* amorphous mixed oxide of indium, gallium and zinc in the atomic proportions 1:4:1, O atom (bonded to 1 In, 1 Ga and 1 Zn; to 1 In, 2 Ga and 1 Zn without the defect; 2.98 Å from the defect) at an O vacancy with one H 2.6 Å away (charge -1; as H on metal; the missing O was bonded to 1 In and 2 Ga; the metals nearest to the vacant site are Ga at 1.4 Å, In at 1.9 Å, Ga at 2.1 Å, Zn at 3.1 Å and Ga at 3.4 Å): DFT-r2SCAN (remark: not checked against measurements; a learned potential made the glass; metals trap two of the electrons, and in HSE06 such forms are almost never as stable as charge +1; without the cell's charged background, about 0.2 eV higher per unit of positive charge; with the core hole its sign may differ) initial-state O 1s binding-energy shift (relative to its element's mean in the defect-free film) -0.29 eV, initial-state O 1s binding-energy shift (relative to the same atom without the defect) -0.25 eV
* indium zinc oxide (amorphous, 1 In per 2 Zn), O atom (bonded to 2 In and 2 Zn; 3.45 Å from the defect) at an O vacancy (charge 0; the missing O was bonded to 1 In and 3 Zn; nearest metals Zn at 1.6 Å, In at 1.6 Å, Zn at 2.2 Å, Zn at 2.8 Å and In at 3.3 Å): DFT-r2SCAN (remark: not checked against measurements; a learned potential made the glass; it may ionize in a larger cell; with the core hole its sign may differ) initial-state O 1s binding-energy shift (relative to its element's mean in the defect-free film) -0.05 eV, initial-state O 1s binding-energy shift (relative to the same atom without the defect) 0.04 eV
* In$_2$O$_3$ in the amorphous phase, O atom (bonded to 4 In; 3.44 Å from the defect) at interstitial H (charge -1; as H on metal; nearest metals In at 2.0 Å, In at 2.1 Å, In at 2.4 Å, In at 2.8 Å and In at 3.3 Å): DFT-r2SCAN (remark: not checked against measurements; a learned potential made the glass; usually not the lowest form at this charge; without the cell's charged background, about 0.2 eV higher per unit of positive charge; with the core hole its sign may differ) initial-state O 1s binding-energy shift (relative to its element's mean in the defect-free film) 0.01 eV, initial-state O 1s binding-energy shift (relative to the same atom without the defect) 0.07 eV
* amorphous mixed oxide of indium, gallium and zinc in the atomic proportions 1:3:2, O atom (bonded to 1 In, 1 Ga and 2 Zn; 2.62 Å from the defect) at an O vacancy holding two H (charge 0; as two H on metals; the missing O was bonded to 2 Ga and 2 Zn; nearest metals Zn at 1.9 Å, Ga at 2.0 Å, Ga at 2.1 Å, Zn at 2.4 Å and Zn at 3.4 Å): DFT-r2SCAN (remark: not checked against measurements; a learned potential made the glass; with the core hole its sign may differ) initial-state O 1s binding-energy shift (relative to its element's mean in the defect-free film) 0.51 eV, initial-state O 1s binding-energy shift (relative to the same atom without the defect) -0.07 eV
* amorphous mixed oxide of indium, gallium and zinc in the atomic proportions 5:1:3, O atom (bonded to 1 In, 1 Ga and 2 Zn; 3.12 Å from the defect) at interstitial H (charge -1; as H on metal; nearest metals In at 2.0 Å, In at 2.0 Å, Zn at 2.6 Å, Zn at 3.0 Å and Ga at 3.2 Å): DFT-r2SCAN (remark: not checked against measurements; a learned potential made the glass; usually not the lowest form at this charge; without the cell's charged background, about 0.2 eV higher per unit of positive charge; with the core hole its sign may differ) initial-state O 1s binding-energy shift (relative to its element's mean in the defect-free film) 0.88 eV, initial-state O 1s binding-energy shift (relative to the same atom without the defect) 0.05 eV
* amorphous In-Ga oxide (In:Ga = 2:1), O atom (bonded to 3 In and 1 Ga; 3.66 Å from the defect) at an O vacancy (charge +2; the missing O was bonded to 2 In and 1 Ga; nearest metals In at 2.2 Å, In at 2.2 Å, Ga at 2.9 Å, In at 3.1 Å and Ga at 3.2 Å): DFT-r2SCAN (remark: not checked against measurements; a learned potential made the glass; without the cell's charged background, about 0.2 eV higher per unit of positive charge; with the core hole its sign may differ) initial-state O 1s binding-energy shift (relative to its element's mean in the defect-free film) 0.14 eV, initial-state O 1s binding-energy shift (relative to the same atom without the defect) -0.20 eV
* indium gallium oxide (amorphous, 3 In per 1 Ga), O atom (bonded to 2 In and 1 Ga; to 3 In and 1 Ga without the defect; 1.77 Å from the defect) at an O vacancy (charge +2; the missing O was bonded to 2 In and 1 Ga; nearest metals Ga at 2.0 Å, In at 2.5 Å, In at 3.0 Å, In at 3.2 Å and Ga at 3.4 Å): DFT-r2SCAN (remark: not checked against measurements; a learned potential made the glass; includes a lasting rearrangement of the glass; without the cell's charged background, about 0.2 eV higher per unit of positive charge; with the core hole its sign may differ) initial-state O 1s binding-energy shift (relative to its element's mean in the defect-free film) 0.27 eV, initial-state O 1s binding-energy shift (relative to the same atom without the defect) 0.30 eV
* gallium zinc oxide (amorphous, 2 Ga per 1 Zn), O atom (bonded to 2 Ga and 1 Zn; 3.35 Å from the defect) at an O vacancy holding one H (charge -1; as H on metal; the missing O was bonded to 3 Ga; nearest metals Ga at 1.6 Å, Ga at 1.7 Å, Ga at 2.2 Å, Zn at 3.3 Å and Ga at 3.5 Å): DFT-r2SCAN (remark: not checked against measurements; a learned potential made the glass; metals trap two of the electrons; without the cell's charged background, about 0.2 eV higher per unit of positive charge; with the core hole its sign may differ) initial-state O 1s binding-energy shift (relative to its element's mean in the defect-free film) -0.01 eV, initial-state O 1s binding-energy shift (relative to the same atom without the defect) -0.13 eV
* indium zinc oxide (amorphous, 1 In per 1 Zn), O atom (bonded to 1 In and 3 Zn; 3.33 Å from the defect) at an O vacancy (charge 0; the missing O was bonded to 1 In and 2 Zn; nearest metals Zn at 1.4 Å, Zn at 1.7 Å, In at 1.9 Å, Zn at 3.4 Å and Zn at 3.5 Å): DFT-r2SCAN (remark: not checked against measurements; a learned potential made the glass; with the core hole its sign may differ) initial-state O 1s binding-energy shift (relative to its element's mean in the defect-free film) 0.11 eV, initial-state O 1s binding-energy shift (relative to the same atom without the defect) 0.04 eV
* amorphous In-Ga-Zn oxide (In:Ga:Zn = 1:1:4), O atom (bonded to 1 Ga and 3 Zn; 2.85 Å from the defect) at an O vacancy with one H 3.4 Å away (charge -1; as H on metal; the missing O was bonded to 1 Ga and 2 Zn; the metals nearest to the vacant site are Zn at 1.6 Å, Zn at 1.7 Å, Zn at 2.1 Å, Zn at 2.2 Å and Zn at 3.3 Å): DFT-r2SCAN (remark: not checked against measurements; a learned potential made the glass; it may ionize in a larger cell; metals trap two of the electrons, and in HSE06 such forms are almost never as stable as charge +1; includes a lasting rearrangement of the glass; without the cell's charged background, about 0.2 eV higher per unit of positive charge; with the core hole its sign may differ) initial-state O 1s binding-energy shift (relative to its element's mean in the defect-free film) -0.34 eV, initial-state O 1s binding-energy shift (relative to the same atom without the defect) 0.04 eV
* indium gallium oxide (amorphous, 1 In per 5 Ga), O atom (bonded to 1 In and 2 Ga; 3.41 Å from the defect) at interstitial H (charge +1; as a hydroxyl; nearest metals Ga at 2.3 Å, Ga at 2.5 Å, Ga at 2.6 Å, Ga at 3.0 Å and Ga at 3.2 Å): DFT-r2SCAN (remark: not checked against measurements; a learned potential made the glass; without the cell's charged background, about 0.2 eV higher per unit of positive charge; with the core hole its sign may differ) initial-state O 1s binding-energy shift (relative to its element's mean in the defect-free film) 0.11 eV, initial-state O 1s binding-energy shift (relative to the same atom without the defect) 0.04 eV
* amorphous mixed oxide of indium, gallium and zinc in the atomic proportions 1:3:6, O atom (bonded to 2 In and 1 Ga; 2.40 Å from the defect) at interstitial H (charge +1; as a hydroxyl; nearest metals Ga at 2.4 Å, Ga at 2.5 Å, Zn at 2.8 Å, In at 3.4 Å and Zn at 3.5 Å): DFT-r2SCAN (remark: not checked against measurements; a learned potential made the glass; without the cell's charged background, about 0.2 eV higher per unit of positive charge; with the core hole its sign may differ) initial-state O 1s binding-energy shift (relative to its element's mean in the defect-free film) -0.27 eV, initial-state O 1s binding-energy shift (relative to the same atom without the defect) 0.26 eV
* amorphous In-Ga-Zn oxide (In:Ga:Zn = 10:1:1), O atom (bonded to 3 In and 1 Zn; 3.62 Å from the defect) at an O vacancy (charge +2; the missing O was bonded to 4 In; nearest metals In at 2.0 Å, In at 2.2 Å, In at 2.3 Å, In at 2.3 Å and Ga at 3.4 Å): DFT-r2SCAN (remark: not checked against measurements; a learned potential made the glass; without the cell's charged background, about 0.2 eV higher per unit of positive charge; with the core hole its sign may differ) initial-state O 1s binding-energy shift (relative to its element's mean in the defect-free film) 0.16 eV, initial-state O 1s binding-energy shift (relative to the same atom without the defect) -0.52 eV
* indium zinc oxide (amorphous, 2 In per 1 Zn), O atom (bonded to 3 In and 1 Zn; 2.89 Å from the defect) at an O vacancy holding one H (charge -1; as H on metal; the missing O was bonded to 3 In; nearest metals In at 1.7 Å, In at 2.3 Å, In at 2.5 Å, In at 3.0 Å and In at 3.0 Å): DFT-r2SCAN (remark: not checked against measurements; a learned potential made the glass; the structure isn't a minimum in HSE06; it may ionize in a larger cell; metals trap two of the electrons, and in HSE06 such forms are almost never as stable as charge +1; without the cell's charged background, about 0.2 eV higher per unit of positive charge; with the core hole its sign may differ) initial-state O 1s binding-energy shift (relative to its element's mean in the defect-free film) 0.45 eV, initial-state O 1s binding-energy shift (relative to the same atom without the defect) 0.18 eV
* amorphous In-Zn oxide (In:Zn = 5:1), O atom (bonded to 3 In and 1 Zn; 2.96 Å from the defect) at an O vacancy (charge +2; the missing O was bonded to 3 In and 1 Zn; nearest metals Zn at 1.3 Å, In at 2.3 Å, In at 2.4 Å, In at 2.9 Å and Zn at 3.2 Å): DFT-r2SCAN (remark: not checked against measurements; a learned potential made the glass; includes a lasting rearrangement of the glass; without the cell's charged background, about 0.2 eV higher per unit of positive charge; with the core hole its sign may differ) initial-state O 1s binding-energy shift (relative to its element's mean in the defect-free film) 0.33 eV, initial-state O 1s binding-energy shift (relative to the same atom without the defect) 0.21 eV
* amorphous mixed oxide of indium, gallium and zinc in the atomic proportions 5:1:6, O atom (neighbours Zn at 1.99 Å (which has 4 O), Zn at 1.99 Å (3 O), Zn at 2.01 Å (4 O), In at 2.29 Å (6 O); 2.37 Å from the defect) at an O vacancy holding two H (charge 0; as two H on metals; the missing O was bonded to 4 Zn; nearest metals Zn at 1.9 Å, Zn at 1.9 Å, Zn at 1.9 Å, Zn at 2.2 Å and Ga at 3.5 Å): DFT-r2SCAN (remark: not checked against measurements; a learned potential made the glass; with the core hole its sign may differ) initial-state O 1s binding-energy shift (relative to its element's mean in the defect-free film) 0.47 eV, initial-state O 1s binding-energy shift (relative to the same atom without the defect) 0.60 eV